Formula	Symmetry	Case	Functional	Largest lasting moment of a d shell in the paramagnet [μB]	Largest instantaneous moment of a d shell [μB]
BaMnGe	P4/nmm	at 2 GPa	PBEsol+DMFT	2.564	3.004